| Crystal | Space group | Method | Remark | Energy of mixing from TiP4 and TiSb4 in the Cmmm structure [meV/atom] |
|---|---|---|---|---|
| TiSb2P2 | Amm2 | r²SCAN | doubtful: the cell and its end members may not have kept one structure | 20.92 |